Computed values

r2SCAN+rVV10 gives SiMe3(NMe2) adsorbed on hydroxylated MgO(111), with 13.1 bridging OH per nm² (coverage 1.09 per nm², intact) a smallest H-acceptor separation among surface-donated O-H···N hydrogen bonds of 2.15 angstrom.
r2SCAN+rVV10 predicts that aniline adsorbed on GaAs(110), with one OH on each top Ga and one H on each top As (molecular adsorption, coverage 0.74 nm⁻²) (remark: the clean slab may have lower forms; a bond of the surface opens) has a shortest hydrogen bond donated by the adsorbate's N-H group, H···O distance of 1.92 angstrom, a largest C-N bond length change upon adsorption of -0.018 angstrom and a largest N-H bond length change upon adsorption of 0.013 angstrom.